First-principles data

Br8 H2 Os1 Tl1 in No. 12 by r2SCAN+rVV10 -> mh* (2° from c) 0.53 mₑ, mh* (∥ b) 1.3 mₑ, hole eff. mass (2° from bc-plane normal) 3.9 mₑ